Task: estimate the MACE-MPA-0 (machine-learned potential) result for InSb2Se4 (Cm, no. 8) (Cm atomic arrangement) (remark: doubtful: it includes the strain energy of another functional's geometry).
Answer: relative energy taking the C2/m atomic ordering with 40% unlike-species pairs as zero 5.134 meV/atom